crystal, symmetry, theory, E_f [eV per atom]
CaRh4As2, P42/mnm, r²SCAN, -0.69
Sr3Ga2Sb4, C2/c, r2SCAN+rVV10, -0.84
Sr₆Ag₂NS, P2₁/c, r2SCAN+rVV10, -0.73
Sc10Ga3Te3, P-62m, r²SCAN, -0.81